First-principles data

Ir (#225), compression ∥ [111], all other σ$_{ij}$ = 0 by DFT-r2SCAN (remark: past the first instability in r2SCAN) -> length of the most stretched Ir–Ir bond at 10% compressive strain 2.807 Å, length of the most stretched Ir–Ir bond at 12% compressive strain 2.840 Å, length of the most stretched Ir–Ir bond at 14% compressive strain 2.886 Å, length of the most stretched Ir–Ir bond at 14.5% compressive strain 2.900 Å, length of the most stretched Ir–Ir bond at 16% compressive strain 2.944 Å, length of the most stretched Ir–Ir bond at 18% compressive strain 3.101 Å